DFT results

Within r²SCAN+SOC, francium potassium indium bromide (Fr2KInBr6) [Fm-3m] is found to have a depth of the split-off band below the valence-band maximum of 0.29 eV. Within r²SCAN+SOC, magnesium bromide (MgBr2) [P-3m1] is found to have a depth of the split-off band below the valence-band maximum of 0.55 eV.